When C33H34BLiN2O6 [P1, No. 1] is calculated with r2SCAN+rVV10, the number of electrons in occupied 2p states per N atom is 2.9, the occupied N 2p band center relative to the valence band maximum is -4.34 eV, the number of electrons in occupied 1s states per H atom is 0.7 and the occupied H 1s band center relative to the valence band maximum is -5.33 eV.
We ran DFT-r2SCAN on Cl3EuO12 [P63/m, No. 176] and found that its number of electrons in occupied 5d states per Eu atom is 1.1, its occupied Eu 5d band center relative to the valence band maximum is -5.53 eV, its number of electrons in occupied 4f states per Eu atom is 6.2, its occupied Eu 4f band center relative to the valence band maximum is -1.10 eV, its number of electrons in occupied 3p states per Cl atom is 1.4 and its occupied Cl 3p band center relative to the valence band maximum is -7.39 eV.
When La2TiPt3Ga4 [P-4m2] is calculated with DFT-r2SCAN, the number of electrons in occupied 5d states per Pt atom is 8.9, the centre of gravity of the occupied Pt 5d states with respect to the Fermi energy is -3.58 eV, the number of electrons in occupied 4s states per Ga atom is 1.2, the centre of gravity of the occupied Ga 4s states with respect to the Fermi energy is -6.61 eV, the number of electrons in occupied 4p states per Ga atom is 2.2 and the centre of gravity of the occupied Ga 4p states with respect to the Fermi energy is -2.82 eV.
When Ga6Ni6Zr [Immm, No. 71] is calculated with DFT-r2SCAN, the number of electrons in occupied 4p states per Ga atom is 2.3 and the centre of gravity of the occupied Ga 4p states with respect to the Fermi energy is -4.02 eV.
When CoLa6Rh2 [P21/c, No. 14] is calculated with DFT-r2SCAN, the number of electrons in occupied 5d states per La atom is 2.2, the centre of gravity of the occupied La 5d states with respect to the Fermi energy is -1.69 eV, the number of electrons in occupied 4f states per La atom is 0.2, the centre of gravity of the occupied La 4f states with respect to the Fermi energy is -1.72 eV, the number of electrons in occupied 3d states per Co atom is 7.9 and the centre of gravity of the occupied Co 3d states with respect to the Fermi energy is -1.78 eV.
We ran DFT-r2SCAN on GdNbO4 [I41/a, No. 88] and found that its number of electrons in occupied 2p states per O atom is 4.8 and its occupied O 2p band center relative to the valence band maximum is -2.04 eV.
When AsMg2P3Si2 [C2, No. 5] is calculated with DFT-r2SCAN, the number of electrons in occupied 3p states per Si atom is 2.4, the number of electrons in occupied 4s states per As atom is 1.6, the occupied As 4s band center relative to the valence band maximum is -10.30 eV, the number of electrons in occupied 4p states per As atom is 4.2, the occupied As 4p band center relative to the valence band maximum is -2.10 eV and the number of electrons in occupied 3p states per P atom is 4.2.
When Al16Ni7Zr6 [Fm-3m, No. 225] is calculated with DFT-r2SCAN, the number of electrons in occupied 4d states per Zr atom is 3.2, the centre of gravity of the occupied Zr 4d states with respect to the Fermi energy is -1.77 eV, the number of electrons in occupied 3d states per Ni atom is 8.9, the centre of gravity of the occupied Ni 3d states with respect to the Fermi energy is -2.39 eV, the number of electrons in occupied 3p states per Al atom is 2.3 and the centre of gravity of the occupied Al 3p states with respect to the Fermi energy is -3.75 eV.
When F6GaMgTl [Imma, No. 74] is calculated with DFT-r2SCAN, the number of electrons in occupied 4p states per Ga atom is 0.6, the occupied Ga 4p band center relative to the valence band maximum is -3.42 eV, the number of electrons in occupied 2p states per F atom is 5.7 and the occupied F 2p band center relative to the valence band maximum is -1.85 eV.
When AuCuSr3 [C2/m, No. 12] is calculated with DFT-r2SCAN, the number of electrons in occupied 3d states per Cu atom is 9.9, the centre of gravity of the occupied Cu 3d states with respect to the Fermi energy is -2.99 eV, the number of electrons in occupied 5d states per Au atom is 9.9 and the centre of gravity of the occupied Au 5d states with respect to the Fermi energy is -4.57 eV.
We ran r2SCAN+rVV10 on Ba2PtZn [R3m, No. 160] and found that its number of electrons in occupied 5p states per Ba atom is 6.0, its centre of gravity of the occupied Ba 5p states with respect to the Fermi energy is -14.24 eV, its number of electrons in occupied 5d states per Pt atom is 9.5, its centre of gravity of the occupied Pt 5d states with respect to the Fermi energy is -3.08 eV, its number of electrons in occupied 3d states per Zn atom is 10 and its centre of gravity of the occupied Zn 3d states with respect to the Fermi energy is -7.47 eV.
We ran DFT-r2SCAN on V5Rh6Ga [Immm] and found that its number of electrons in occupied 3d states per V atom is 3.8, its centre of gravity of the occupied V 3d states with respect to the Fermi energy is -2.14 eV, its number of electrons in occupied 4d states per Rh atom is 8.3, its centre of gravity of the occupied Rh 4d states with respect to the Fermi energy is -3.29 eV, its number of electrons in occupied 4s states per Ga atom is 1.2 and its centre of gravity of the occupied Ga 4s states with respect to the Fermi energy is -7.61 eV.
When Hg2Co2O2(SO4)2·H2O [Pbcm, No. 57] is calculated with r2SCAN+U, the number of electrons in occupied 3p states per S atom is 1.2, the occupied S 3p band center relative to the valence band maximum is -6.69 eV, the number of electrons in occupied 2p states per O atom is 5.0 and the occupied O 2p band center relative to the valence band maximum is -3.61 eV.
When InNb14Ti [P4/mmm, No. 123] is calculated with DFT-r2SCAN, the number of electrons in occupied 3d states per Ti atom is 2.8, the centre of gravity of the occupied Ti 3d states with respect to the Fermi energy is -1.21 eV, the number of electrons in occupied 4d states per Nb atom is 4.2, the centre of gravity of the occupied Nb 4d states with respect to the Fermi energy is -1.73 eV, the number of electrons in occupied 5s states per In atom is 1.0 and the centre of gravity of the occupied In 5s states with respect to the Fermi energy is -6.68 eV.
We ran DFT-r2SCAN on GdLa15O24 [C2, No. 5] and found that its number of electrons in occupied 4f states per Gd atom is 7.1, its occupied Gd 4f band center relative to the valence band maximum is -1.99 eV, its number of electrons in occupied 2p states per O atom is 4.8 and its occupied O 2p band center relative to the valence band maximum is -1.10 eV.
When InSc8Zr4 [C2/m, No. 12] is calculated with DFT-r2SCAN, the number of electrons in occupied 3d states per Sc atom is 1.8, the centre of gravity of the occupied Sc 3d states with respect to the Fermi energy is -0.95 eV, the number of electrons in occupied 4d states per Zr atom is 3.2, the centre of gravity of the occupied Zr 4d states with respect to the Fermi energy is -1.09 eV, the number of electrons in occupied 5s states per In atom is 1.2 and the centre of gravity of the occupied In 5s states with respect to the Fermi energy is -5.73 eV.
We ran DFT-r2SCAN on AsScTe [P4/nmm, No. 129] and found that its number of electrons in occupied 5s states per Te atom is 1.8, its centre of gravity of the occupied Te 5s states with respect to the Fermi energy is -11.09 eV, its number of electrons in occupied 5p states per Te atom is 4.5 and its centre of gravity of the occupied Te 5p states with respect to the Fermi energy is -2.71 eV.
We ran DFT-r2SCAN on BiO3Rb3 [P213, No. 198] and found that its number of electrons in occupied 2p states per O atom is 5.2 and its occupied O 2p band center relative to the valence band maximum is -1.02 eV.
When Cu2Se4SiSr [I222, No. 23] is calculated with DFT-r2SCAN, the number of electrons in occupied 3d states per Cu atom is 9.8, the occupied Cu 3d band center relative to the valence band maximum is -2.42 eV, the number of electrons in occupied 3p states per Si atom is 2.3, the number of electrons in occupied 4p states per Se atom is 4.8 and the occupied Se 4p band center relative to the valence band maximum is -4.03 eV.
When Ge3MoPd2 [Pmc21, No. 26] is calculated with DFT-r2SCAN, the number of electrons in occupied 4d states per Mo atom is 5.5, the centre of gravity of the occupied Mo 4d states with respect to the Fermi energy is -2.64 eV, the number of electrons in occupied 4d states per Pd atom is 9.2, the centre of gravity of the occupied Pd 4d states with respect to the Fermi energy is -3.86 eV, the number of electrons in occupied 4s states per Ge atom is 1.4 and the centre of gravity of the occupied Ge 4s states with respect to the Fermi energy is -9.11 eV.
We ran r2SCAN+rVV10 on Cl3LaN [P-1, No. 2] and found that its number of electrons in occupied 3p states per Cl atom is 5.4 and its occupied Cl 3p band center relative to the valence band maximum is -1.11 eV.
When Zr2Cu3AuAl2 [P3m1] is calculated with DFT-r2SCAN, the number of electrons in occupied 4d states per Zr atom is 3.2, the centre of gravity of the occupied Zr 4d states with respect to the Fermi energy is -2.48 eV, the number of electrons in occupied 3d states per Cu atom is 9.7, the centre of gravity of the occupied Cu 3d states with respect to the Fermi energy is -3.68 eV, the number of electrons in occupied 5d states per Au atom is 9.5 and the centre of gravity of the occupied Au 5d states with respect to the Fermi energy is -5.94 eV.
When Hf3N8NbZr3 [R-3m, No. 166] is calculated with DFT-r2SCAN, the number of electrons in occupied 2p states per N atom is 4.1 and the centre of gravity of the occupied N 2p states with respect to the Fermi energy is -4.94 eV.
When BO9Sm3W [P63, No. 173] is calculated with DFT-r2SCAN, the number of electrons in occupied 2p states per O atom is 4.9 and the occupied O 2p band center relative to the valence band maximum is -2.03 eV.
We ran DFT-r2SCAN on HfO9RaSi3 [P-6c2, No. 188] and found that its number of electrons in occupied 5d states per Hf atom is 1.7, its occupied Hf 5d band center relative to the valence band maximum is -3.28 eV, its number of electrons in occupied 3p states per Si atom is 0.9, its occupied Si 3p band center relative to the valence band maximum is -4.32 eV, its number of electrons in occupied 2p states per O atom is 5.2 and its occupied O 2p band center relative to the valence band maximum is -2.53 eV.
We ran DFT-r2SCAN on F5IrK [C2/c, No. 15] and found that its number of electrons in occupied 3p states per K atom is 6.0, its occupied K 3p band center relative to the valence band maximum is -11.58 eV, its number of electrons in occupied 5d states per Ir atom is 6.4, its occupied Ir 5d band center relative to the valence band maximum is -3.26 eV, its number of electrons in occupied 2p states per F atom is 5.6 and its occupied F 2p band center relative to the valence band maximum is -4.52 eV.
When Co8YZr3 [R3m, No. 160] is calculated with DFT-r2SCAN, the number of electrons in occupied 4d states per Y atom is 2.5, the centre of gravity of the occupied Y 4d states with respect to the Fermi energy is -2.64 eV, the number of electrons in occupied 4d states per Zr atom is 3.2, the centre of gravity of the occupied Zr 4d states with respect to the Fermi energy is -2.57 eV, the number of electrons in occupied 3d states per Co atom is 7.8 and the centre of gravity of the occupied Co 3d states with respect to the Fermi energy is -2.38 eV.
We ran DFT-r2SCAN on CaIrO6Tl2 [P21/c, No. 14] and found that its number of electrons in occupied 6s states per Tl atom is 1.1, its centre of gravity of the occupied Tl 6s states with respect to the Fermi energy is -5.42 eV, its number of electrons in occupied 6p states per Tl atom is 0.7, its centre of gravity of the occupied Tl 6p states with respect to the Fermi energy is -4.22 eV, its number of electrons in occupied 5d states per Ir atom is 6.4 and its centre of gravity of the occupied Ir 5d states with respect to the Fermi energy is -4.17 eV.
When Al12Ca2Ir7 [P-6, No. 174] is calculated with DFT-r2SCAN, the number of electrons in occupied 5d states per Ir atom is 8.3, the centre of gravity of the occupied Ir 5d states with respect to the Fermi energy is -3.00 eV, the number of electrons in occupied 3p states per Al atom is 2.2 and the centre of gravity of the occupied Al 3p states with respect to the Fermi energy is -3.98 eV.
When HfMg2Ti [R3m, No. 160] is calculated with DFT-r2SCAN, the number of electrons in occupied 5d states per Hf atom is 3.3, the centre of gravity of the occupied Hf 5d states with respect to the Fermi energy is -1.77 eV, the number of electrons in occupied 3d states per Ti atom is 2.9 and the centre of gravity of the occupied Ti 3d states with respect to the Fermi energy is -1.30 eV.
We ran DFT-r2SCAN on pinchite (Cl2Hg5O4) and found that its number of electrons in occupied 5d states per Hg atom is 9.8, its occupied Hg 5d band center relative to the valence band maximum is -5.38 eV, its number of electrons in occupied 2p states per O atom is 5.1, its occupied O 2p band center relative to the valence band maximum is -2.85 eV, its number of electrons in occupied 3p states per Cl atom is 5.7 and its occupied Cl 3p band center relative to the valence band maximum is -1.77 eV.
We ran DFT-r2SCAN on Al3FeV12 [Pmmm, No. 47] and found that its number of electrons in occupied 3d states per V atom is 4.0, its centre of gravity of the occupied V 3d states with respect to the Fermi energy is -1.50 eV, its number of electrons in occupied 3d states per Fe atom is 6.8, its centre of gravity of the occupied Fe 3d states with respect to the Fermi energy is -2.35 eV, its number of electrons in occupied 3p states per Al atom is 2.6 and its centre of gravity of the occupied Al 3p states with respect to the Fermi energy is -2.66 eV.